First-principles data

GAM gives LiHg2TlTe2Se2 (space group C2) a ΔH_f of -0.23 eV per atom.

optB86b-vdW predicts that Li₄Hf₂ZnIn₅ (space group I4/mmm, No. 139) (remark: doubtful: it includes the strain energy of another functional's geometry) has a ΔH_f of -0.23 eV per atom.

SevenNet-l3i5 (machine-learned potential) gives Sr₂Cu (space group I4/mmm, No. 139) a ΔH_f of -0.02 eV per atom.

WC gives LaAgIn₅ (space group P4/mmm, No. 123) a ΔH_f of -0.29 eV per atom.